Calculated properties

With r2SCAN meta-GGA, we obtain for an O atom (neighbours Ga at 1.78 Å (which has 4 O), Ga at 1.85 Å (4 O), In at 2.16 Å (6 O); 2.92 Å from the defect) at an O vacancy (charge +2; the missing O was bonded to 1 In and 2 Ga; nearest metals Ga at 2.6 Å, In at 2.7 Å, Ga at 2.8 Å, Zn at 3.3 Å and Ga at 3.3 Å) in In-Ga-Zn oxide (amorphous, 2:1:2 metal atomic ratio) (remark: not checked against measurements; a learned potential made the glass; without the cell's charged background, about 0.2 eV higher per unit of positive charge; with the core hole its sign may differ) an initial-state O 1s binding-energy shift (relative to its element's mean in the defect-free film) of 0.07 eV and an initial-state O 1s binding-energy shift (relative to the same atom without the defect) of 0.32 eV.

With r2SCAN meta-GGA, we obtain for a substitutional carbon impurity at the aluminum site paired with an oxygen-site vacancy in sapphire (aluminum oxide) (minimum-energy configuration at every charge state) (remark: not checked against measurements) a relaxation volume (charge +1, Fermi level at the valence band top) of 1.3 Å³, a relaxation volume (charge +1, Fermi level at the conduction band bottom) of 9.3 Å³, a slope of the formation energy with tensile biaxial strain in the (001) plane (charge +1, Fermi level at the valence band top) of 161 meV/%, a slope of the formation energy with tensile strain under uniaxial stress along [100] (charge +1, Fermi level at the valence band top, minimum over orientations) of 38 meV/% and a slope of the formation energy with tensile strain under uniaxial stress along [100] (charge +1, Fermi level at the valence band top, maximum over orientations) of 69 meV/%.

Calculations on a single manganese atom on the TiN(111) surface capped by a full NH monolayer at the lattice sites of the next nitrogen layer (non-reacted adsorption configuration) with r2SCAN+rVV10 (remark: this method missed its lab check; an idealized termination) yield a binding energy against the free atom (positive if bound) of 2.28 eV.

With transition-state theory on ωB97M-V//r2SCAN+rVV10, we obtain for the reaction O-[C3H9Si]* + HfCp(NMe2)3 → O-Hf(C5H5)(NMe2)2* + [C3H9Si]NMe2 (HfCp(NMe2)3 = (cyclopentadienyl)tris(dimethylamido)hafnium) at a full inhibitor layer of (dimethylamino)trimethylsilane (bound by SiMe3(NMe2) + H* → SiC3H9* + C2H7N; 2.8 per nm²) on amorphous SiO2 with 4.1 OH/nm² (A = 1.45 nm², P = 10 Pa) (remark: not checked against measurements; an unconfirmed saddle; one patch of a glass that a learned potential made; the slab has a lower form; with estimated vibrations) a log10 of the net rate per site in s⁻¹, ignoring competing reactions (150 °C) of -28.0, a log10 of the net rate per site in s⁻¹, ignoring competing reactions (250 °C) of -23.7 and a log10 of the net rate per site in s⁻¹, ignoring competing reactions (350 °C) of -20.7.